When a neutral vacant Fe site in iron platinum (Pmma) (32-atom cell) is calculated with r2SCAN+rVV10, the DOS near E_F (about ±0.4 eV) is 0.707 states/eV per atom, the electron spin polarization in an energy window around E_F is -1.63 %, the total magnetic moment per cell is 3.02 Bohr magnetons and the maximum spin magnetic moment on a single atom is 3.360 Bohr magnetons.